First-principles data

r2SCAN run on monoclinic Mg5Si (space group P21/m) finished: E_f = -0.03 eV/atom
r2SCAN run on tetragonal copper(I) vanadate (space group I-42m) finished: E_f = -1.32 eV/atom
r2SCAN+rVV10 run on orthorhombic RuMn3TiP4 (space group Cmcm) finished: E_f = -0.60 eV/atom
r2SCAN+U run on NiFe2O4 (space group Pma2) finished: E_f = -1.58 eV/atom; vs lab value: NiFe2O4 (Fd-3m): formation enthalpy -1081.1 kJ/mol
r2SCAN+rVV10 run on trigonal InRuAs2 (space group P3m1) finished: E_f = -0.02 eV/atom
r2SCAN+U run on monoclinic OsNi3MgLi3O8 (space group P2) finished: E_f = -1.77 eV/atom
r2SCAN run on rhombohedral Ga7Ni8Ge (space group R3) finished: E_f = -0.39 eV/atom
r2SCAN run on tetragonal Sn2ZnAgTa2TiGe (space group P4) finished: E_f = -0.15 eV/atom
r2SCAN run on monoclinic ZrGa3O6 (space group P21/c) finished: E_f = -2.48 eV/atom
r2SCAN+rVV10 run on In2WO6 (space group P321) finished: E_f = -2.10 eV/atom
r2SCAN+U run on Cu2As2O7 (space group Fdd2) finished: E_f = -1.21 eV/atom
r2SCAN run on hexagonal AlNi6Si (space group P-6m2) finished: E_f = -0.40 eV/atom
r2SCAN+U run on rhombohedral Co3Y4IO14 (space group R-3m) finished: E_f = -2.30 eV/atom
r2SCAN run on tetragonal Mn3VTiZr (space group P4mm) finished: E_f = -0.12 eV/atom
r2SCAN run on ScIn5O4 (space group P4/nmm) finished: E_f = -1.64 eV/atom
r2SCAN+rVV10 run on orthorhombic InCdIr (space group Pmmm) finished: E_f = -0.17 eV/atom